compound  symmetry  functional  remark  ΔE$_{mix}$ vs. Fm$\bar{3}$m Rh and Fm$\bar{3}$m Pt [meV atom⁻¹]
Pt5Rh3  I4/mmm  PBE  doubtful  -12.74
cubic Pt$_{3}$Rh  Pm$\bar{3}$m, No. 221  PBEsol  doubtful  -11.52